DFT results

compound; symmetry; case; method; remark; result; lab value
LaGaAsF; P4/nmm, no. 129; -; PBEsol; -; D(E) averaged from about 0.2 eV below to about 0.2 eV above EF 0.474 states/eV per atom; -
Sc3RbCu2O6; C2/m; -; LDA+U; -; volume per atom 13.3 Å³ per atom; -
Na₄CuNCl₂; Immm, no. 71; -; PET-OMat-S (machine-learned potential); -; volume per atom 22.4 Å³ per atom; -
alpha-Zn₃V₂O₈; -; -; r2SCAN; -; volume per atom 11.1 Å³ per atom; -
BaSrCa₂O₂S₂; P3m1, no. 156; -; r2SCAN; -; lowest ω_opt(Γ) (< 0 if imaginary) 53.89 1/cm; -
Ti3Mo2Pt; P4/mmm; at 2 GPa; PBEsol; -; volume per atom 15.1 Å³ per atom; -
PtTe₃; P4/mmm, no. 123; -; PET-OMAD-S (machine-learned potential); -; lowest ω_opt(Γ) (< 0 if imaginary) 47.47 1/cm; -
Co₄Ga₃Ge; P4/mmm, no. 123; -; PET-OMat-S (machine-learned potential); without LO-TO splitting; ω_max(Γ) 233 1/cm; -
MoNb5N6; P-6m2; -; r2SCAN; -; D(E) averaged from about 0.4 eV below to about 0.4 eV above EF 0.261 states/eV per atom; -
LaCuOS; P4/nmm, no. 129; -; MACE-MPA-0 (machine-learned potential); -; E_form -2.13 eV atom⁻¹; -
MgSn₂; C2/m, no. 12; -; PBEsol; -; volume per atom 24.7 Å³ per atom; -
InGa3P3Sb; R3m; +1% biaxial strain in the (0001) plane, other dimensions held; r2SCAN; -; "average distance from each atom to its closest neighbor 2.437 angstrom; shortest Sb–X distance (X in the first shell) 2.572 angstrom; maximum first-shell bond length around antimony 2.654 angstrom"; -
In₃AlN₂As₂; R3m, no. 160; -; r2SCAN; -; D(E) averaged from about 0.2 eV below to about 0.2 eV above EF 0.089 states/eV per atom; -
HfPdAgGa; F4̄3m, no. 216; -; PBEsol; -; orientation-averaged ρλ product 15.67 10⁻¹⁶ Ω m²; -
ScIr₂CuB₂; Cmmm, no. 65; -; PET-OMat-S (machine-learned potential); without LO-TO splitting; ω_max(Γ) 628 1/cm; -
VNb4; C2/m; -; PBEsol; -; D(E) averaged from about 0.2 eV below to about 0.2 eV above EF 1.525 states/eV per atom; -
GaB₂Sb₃; P3m1, no. 156; -; r2SCAN; -; "lowest ω_opt(Γ) (< 0 if imaginary) 54.03 1/cm; direction-averaged lattice contribution to the thermal conductivity at 300 K 43.93 W/m·K; 300 K lattice thermal conductivity (LTC) transverse to the c axis 52.48 W/m·K; c-axis κ_lat at 300 K 26.83 W/m·K; lattice thermal conductivity (κxx + κyy + κzz)/3 at 300 K with one isotope per element 47.03 W/m·K"; -
LiNi₂Au₉; P3̄m1, no. 164; -; HSE06; -; volume per atom 16.0 Å³ per atom; -
CdHg₃Bi₄As₄; P3m1, no. 156; -; PBEsol; -; volume per atom 26.1 Å³ per atom; -
ScHfTaO₆; P4₂nm, no. 102; uniaxial strain ∥ [100]: +1.5%; r2SCAN; without LO-TO splitting; ω_max(Γ) 831 1/cm; -
ZnSe; R3m, no. 160; -; PET-MAD-S 1.6 (machine-learned potential); -; "direction-averaged lattice contribution to the thermal conductivity at 300 K 15.91 W/m·K; 300 K lattice thermal conductivity (LTC) transverse to the c axis 16.82 W/m·K; lattice thermal conductivity (κxx + κyy + κzz)/3 at 300 K with one isotope per element 16.81 W/m·K"; "ZnSe (F-43m): thermal conductivity = 18 W/(m K) (300 K, CVD material); ZnSe (cubic, F-43m): thermal conductivity = 18 W/(m K) (single crystal)"
B₂PSb; R3m, no. 160; -; BEEF-vdW; -; volume per atom 15.1 Å³ per atom; -
Sc₆Pt₄AlGa; C2/m, no. 12; -; SOGGA; -; E_form -0.98 eV atom⁻¹; -
CaIn₂B₂O₇; R32, no. 155; P = 2 GPa; PBEsol; -; "lowest ω_opt(Γ) (< 0 if imaginary) -112.7 1/cm; relative permittivity εr (electronic contribution, averaged over directions) 2.925; polarization-averaged long-wavelength refractive index 1.710; optical anisotropy Δn (ne − no) -0.028"; -
Ga₅PAs₄; I4̄m2, no. 119; +0.8% (001) biaxial strain; HSE06; -; lowest ω_opt(Γ) (< 0 if imaginary) 65.60 1/cm; -
RbLa₂TlSe₄; P6̄m2, no. 187; -; r2SCAN; -; static dielectric constant ε0 14.3; -
Sc₂IrCu; Fm3̄m, no. 225; -; r2SCAN; -; "D(E) averaged from about 0.2 eV below to about 0.2 eV above EF 0.554 states/eV per atom; average Fermi velocity 5.175 10⁵ m/s; intraband plasma frequency ωp (isotropic average) 4.907 eV; orientation-averaged ρλ product 11.22 10⁻¹⁶ Ω m²"; -
KGaBr₃; C2/m, no. 12; -; PBEsol; -; conduction-band effective mass 0.74 mₑ; -
Ag₂In; Cmcm, no. 63; +1.5% (001) biaxial strain; HSE06; doubtful; strain energy 2.883 meV/atom; -
Cu₂HgZrSe₂Te₂; Fmm2, no. 42; +1% (100) biaxial strain; PET-OMat-S (machine-learned potential); without LO-TO splitting; ω_max(Γ) 242 1/cm; -
Ba₂CaCl₆; P6̄2m, no. 189; -; r²SCAN+D3(BJ); -; volume per atom 26.3 Å³ per atom; -
YAgSi; P6̄m2, no. 187; -; r2SCAN; -; "elastic stiffness c13 70.63 GPa; elastic stiffness c33 65.52 GPa; elastic stiffness c44 52.62 GPa; intraband plasma frequency ωp (isotropic average) 4.795 eV; basal-plane Drude plasma energy ħω_p 3.578 eV; unscreened plasma frequency along c 6.585 eV"; -